DFT results

Task: estimate the DFT (r2SCAN) result for Ga on Si's site next to vanadium (V, which isn't a vacancy) on Si's site in 4H-SiC (space group P63mc) (on the hexagonal site of Si and the quasi-cubic site of Si, net spin 1 μB at charge -1 and 2 μB at charge -2) (remark: the pair isn't bound at some charges).
Answer: mass-weighted displacement ΔQ between the charge states (-1/-2) 0.63 amu^½ Å and largest displacement of an atom between the charge states (-1/-2) 0.07 Å

Task: estimate the HISS result for the C_i defect in monoclinic zirconia (space group P21/c) (μ_tot(q = 0) = 0 μB, μ_tot(q = -1) = 1 μB, q = 0 in a metastable atomic configuration) (remark: one charge is never the lowest (negative U)).
Answer: mass-weighted displacement ΔQ between the charge states (0/-1) 2.81 amu^½ Å and largest displacement of an atom between the charge states (0/-1) 0.41 Å

Q: What does HISS give for the Cu_Al defect in rhombohedral perovskite lanthanum aluminate (net spin moment: 0 μB for charge +2, 1 μB for charge +1) (remark: the spin is unsure)?
A: The mass-weighted displacement ΔQ between the charge states (+2/+1) is 1.76 amu^½ Å and the largest displacement of an atom between the charge states (+2/+1) is 0.13 Å.

Q: What does DD-r2SCAN give for a Ge_Si-H_i pair in beta-silicon nitride (net spin moment: 1 μB for charge 0, 0 μB for charge -1) (remark: it has rearranged away from the named sites; one charge is never the lowest (negative U))?
A: The mass-weighted displacement ΔQ between the charge states (0/-1) is 2.55 amu^½ Å and the largest displacement of an atom between the charge states (0/-1) is 0.28 Å.

Task: estimate the DFT (r2SCAN) result for a S_As-v_Ga pair in GaAs (gallium arsenide) (net spin moment: 1 μB for charge -1, 0 μB for charge -2).
Answer: mass-weighted displacement ΔQ between the charge states (-1/-2) 2.18 amu^½ Å and largest displacement of an atom between the charge states (-1/-2) 0.09 Å

Task: estimate the hybrid DFT (HSE06) result for C on Al's site next to a vacancy of O in alpha-Al2O3 (space group R-3c) (net spin 1 μB at charge 0 and 2 μB at charge -1) (remark: it has rearranged away from the named sites; one charge is never the lowest (negative U); the same atoms are lower as another defect).
Answer: mass-weighted displacement ΔQ between the charge states (0/-1) 3.63 amu^½ Å and largest displacement of an atom between the charge states (0/-1) 0.70 Å

Q: What does DFT (r2SCAN) give for Sb on N's site in wurtzite AlN (space group P63mc) (net spin 0 μB at charge +6 and 1 μB at charge +5) (remark: one charge is never the lowest (negative U); an unsure charge correction)?
A: The mass-weighted displacement ΔQ between the charge states (+6/+5) is 2.94 amu^½ Å and the largest displacement of an atom between the charge states (+6/+5) is 0.22 Å.

Task: estimate the DD-r2SCAN result for the Fe_La defect in hexagonal lanthanum oxide (net spin moment: 4 μB for charge -1, 3 μB for charge -2) (remark: it has rearranged away from the named sites).
Answer: mass-weighted displacement ΔQ between the charge states (-1/-2) 8.03 amu^½ Å and largest displacement of an atom between the charge states (-1/-2) 0.92 Å

Q: What does hybrid DFT (HSE06) give for N substituting for O near the interface of Al2O3 on Al0.25Ga0.75N(0001) (Al0.25Ga0.75N(000-1)/a-Al2O3, N face, interface 2, 2.9 Å into a-Al2O3, site coordinated by 3 Al) (remark: one site in one model; a metastable level; its depth differs with its charge; this method missed its lab check; includes rebonding)?
A: The mass-weighted displacement ΔQ between the charge states (+1/0) is 8.7 amu^½ Å.

Task: estimate the hybrid DFT (HSE06) result for interstitial O near the interface of Al2O3 on Ge(001) (0.1 Å into the amorphous Al2O3 from interface 2, the lower (001) face of Ge against Al2O3, bonded to 1 Al + 2 Ge at charge 0, bonded to 2 Ge at charge -2) (remark: one site in one model; one charge is only metastable; includes a wider rearrangement of the stack; its rebonding leaves an atom further out short of a bond; the defect moves or rebonds away from this site; not converged with the cell's size; this method missed its lab check; includes rebonding).
Answer: mass-weighted displacement ΔQ between the charge states (0/-2) 28.9 amu^½ Å

Task: estimate the hybrid DFT (HSE06) result for a vacant Ge site near the boundary between HfO2 and a Ge(001) substrate (Ge side of interface 1 (upper Ge(001) face adjoining HfO2), depth 3.2 Å, site with 4 Ge neighbors) (remark: one site in one model; one charge is only metastable; includes a wider rearrangement of the stack; not converged with the cell's size; an unsure charge correction; this method missed its lab check; includes rebonding).
Answer: mass-weighted displacement ΔQ between the charge states (+1/-1) 40.6 amu^½ Å

Task: estimate the HISS result for S on Ge's site next to a vacancy of Ge in diamond-cubic Ge (space group Fd-3m) (net spin 1 μB at charge -1 and 0 μB at charge -2).
Answer: mass-weighted displacement ΔQ between the charge states (-1/-2) 2.74 amu^½ Å and largest displacement of an atom between the charge states (-1/-2) 0.18 Å

Task: estimate the DD-r2SCAN result for a Ca_Hf-v_O pair in monoclinic hafnium oxide (space group P21/c) (3-fold Hf-coordinated O site, mean distance 2.08 Å, total magnetic moment 0 μB for q = 0 and 1 μB for q = -1, metastable configuration for q = -1).
Answer: mass-weighted displacement ΔQ between the charge states (0/-1) 3.51 amu^½ Å and largest displacement of an atom between the charge states (0/-1) 0.31 Å

Q: What does HISS give for the Fe_Zn defect in ZnO (zinc oxide) (net spin moment: 5 μB for charge +1, 4 μB for charge 0)?
A: The mass-weighted displacement ΔQ between the charge states (+1/0) is 1.41 amu^½ Å and the largest displacement of an atom between the charge states (+1/0) is 0.13 Å.

Task: estimate the hybrid DFT (HSE06) result for the Ag_In defect in bixbyite indium oxide (space group Ia-3) (6-fold O-coordinated In site, mean distance 2.18 Å, total magnetic moment 1 μB for q = +1 and 0 μB for q = 0, metastable configuration for q = 0).
Answer: mass-weighted displacement ΔQ between the charge states (+1/0) 2.32 amu^½ Å and largest displacement of an atom between the charge states (+1/0) 0.27 Å

Task: estimate the hybrid DFT (HSE06) result for C on Si's site next to S on Si's site in diamond cubic Si (space group Fd-3m) (net spin 1 μB at charge +1 and 0 μB at charge 0).
Answer: mass-weighted displacement ΔQ between the charge states (+1/0) 0.83 amu^½ Å and largest displacement of an atom between the charge states (+1/0) 0.06 Å

Task: estimate the DFT (r2SCAN) result for the W_Ge defect in rutile germanium dioxide (space group P42/mnm) (net spin moment: 0 μB for charge +2, 1 μB for charge +1).
Answer: mass-weighted displacement ΔQ between the charge states (+2/+1) 1.15 amu^½ Å and largest displacement of an atom between the charge states (+2/+1) 0.07 Å

Task: estimate the DD-r2SCAN result for the Rh_Ti defect in tetragonal strontium titanate (space group I4/mcm) (net spin moment: 2 μB for charge +1, 1 μB for charge 0) (remark: depends on the cell's size; may include a distortion of the host itself).
Answer: mass-weighted displacement ΔQ between the charge states (+1/0) 1.70 amu^½ Å and largest displacement of an atom between the charge states (+1/0) 0.10 Å

Task: estimate the DFT (r2SCAN) result for a N_O-v_O pair in β-gallium oxide (O sites with 4 Ga ligands, mean bond length 2.01 Å, and 3 Ga ligands, mean bond length 1.87 Å, net spin moment 1 μB when the charge is +2 and 0 μB when it is +1, metastable geometry at charge +1).
Answer: mass-weighted displacement ΔQ between the charge states (+2/+1) 2.08 amu^½ Å and largest displacement of an atom between the charge states (+2/+1) 0.21 Å

Q: What does HSE06+D3(BJ) give for a near-interface oxygen interstitial in a-HfO2/ML-WS2 (0.3 Å into the monolayer WS2 from interface 1, bonded to 3 Hf at charge +1, bonded to 3 Hf at charge -2) (remark: one site in one model; one charge is only metastable; includes a wider rearrangement of the stack; the defect moves or rebonds away from this site; not converged with the cell's size; its depth differs with its charge; this method missed its lab check; includes rebonding)?
A: The mass-weighted displacement ΔQ between the charge states (0/-1) is 15.4 amu^½ Å.

Q: What does DD-r2SCAN give for Y on C's site in C (space group Fd-3m) (net spin 0 μB at charge +1 and 1 μB at charge 0) (remark: the spin is unsure; may be a broken-symmetry spin state)?
A: The mass-weighted displacement ΔQ between the charge states (+1/0) is 0.25 amu^½ Å and the largest displacement of an atom between the charge states (+1/0) is 0.03 Å.

Task: estimate the hybrid DFT (HSE06) result for a C_O-v_O pair in α-quartz silica (space group P3221) (net spin moment: 0 μB for charge +2, 1 μB for charge +1) (remark: an unsure charge correction).
Answer: mass-weighted displacement ΔQ between the charge states (+2/+1) 2.52 amu^½ Å and largest displacement of an atom between the charge states (+2/+1) 0.26 Å

Q: What does DFT (r2SCAN) give for Au on Hf's site in HfZrO4 (space group Pc) (net spin 1 μB at charge -4 and 0 μB at charge -5, in a metastable form at charge -4) (remark: one charge is never the lowest (negative U); it has rearranged away from the named sites; an unsure charge correction)?
A: The mass-weighted displacement ΔQ between the charge states (-4/-5) is 4.02 amu^½ Å and the largest displacement of an atom between the charge states (-4/-5) is 0.24 Å.

Task: estimate the HISS result for the Cl_S defect in 2H-tungsten disulfide (space group P63/mmc) (net spin moment: 0 μB for charge +1, 1 μB for charge 0).
Answer: mass-weighted displacement ΔQ between the charge states (+1/0) 2.68 amu^½ Å and largest displacement of an atom between the charge states (+1/0) 0.24 Å